* orthorhombic Al5As3S3 (110) in Pmm2, no. 25: the study of adsorption in HSE06+D4 (starting from r2SCAN's structures) ΔE_O* (HSE06+D4) -2.55 eV, ΔE_S* (HSE06+D4) -2.48 eV, oxygen adsorption energy minus sulfur adsorption energy using HSE06 with the D4 dispersion correction -0.07 eV
* zinc-blende GaP in F-43m, (110) surface: the study of adsorption in HSE06+D4 (starting from r2SCAN's structures) ΔE_O* (HSE06+D4) 0.90 eV, ΔE_S* (HSE06+D4) -0.19 eV, oxygen adsorption energy minus sulfur adsorption energy using HSE06 with the D4 dispersion correction 1.089 eV